{"compound": "FeOCl-type TiNBr", "method": "r²SCAN+D4", "formation energy per atom [eV/atom]": -1.65}